{"formula": "Cd3S2Se", "sg": "P-4m2, no. 115", "xc": "PBEsol", "cell volume per atom [Å3/atom]": 26}
{"formula": "La2CrMoO8", "sg": "C2", "case": "+3% uniaxial strain along [001]", "xc": "AM05", "net magnetization [μB/atom]": 0.2}
{"formula": "Ga2Se2S", "sg": "Cm", "xc": "PET-MAD-S 1.6 (machine-learned potential)", "shear sound speed (polycrystalline) [km s⁻¹]": 1.958, "Debye temperature from elastic wave velocities [K]": 217.0}
{"formula": "CaLaPd2Sb2", "sg": "P-3m1, no. 164", "xc": "LDA+U+SOC", "density of electronic states g(E) within roughly 0.2 eV on either side of the Fermi level [states/eV per atom]": 0.543}
{"formula": "CaPdAu4", "sg": "Amm2, no. 38", "xc": "PET-OMat-S (machine-learned potential)", "cell volume per atom [Å3/atom]": 21}
{"formula": "MgY2SiO6", "sg": "I4/m", "case": "on the lattice of MgLa2SiO6", "xc": "HSE06", "calculated E_g [eV]": 5.1}
{"formula": "ordered In0.25Ga0.25Al0.5N", "sg": "P-42m, no. 111", "case": "biaxially strained by +0.8% in the (110) plane", "xc": "HSE06", "calculated smallest valence-to-conduction band gap at the same k-point [eV]": 3.005}
{"formula": "TlGeSbCl6", "sg": "P312, no. 149", "xc": "vdW-DF2", "remark": "doubtful: it relaxed to a cell whose proportions differ from the given one's by over 8%", "min. optical phonon freq. at Γ (imag. as negative) [1/cm]": -28.56}
{"formula": "MgLuCu2", "sg": "Fm-3m", "xc": "SevenNet-l3i5 (machine-learned potential)", "cell volume per atom [Å3/atom]": 17}
{"formula": "AgCu", "sg": "P63/mmc, no. 194", "xc": "optB88-vdW", "ΔH_f [eV atom⁻¹]": 0.4}
{"formula": "Pt3Au5", "sg": "R-3m, no. 166", "xc": "r2SCAN", "remark": "doubtful", "density of electronic states g(E) within roughly 0.2 eV on either side of the Fermi level [states/eV per atom]": 0.421}
{"formula": "Sr2CuO3", "sg": "Immm", "case": "+2.4% biaxial strain in the (001) plane", "xc": "optB88-vdW", "min. optical phonon freq. at Γ (imag. as negative) [1/cm]": 117.7}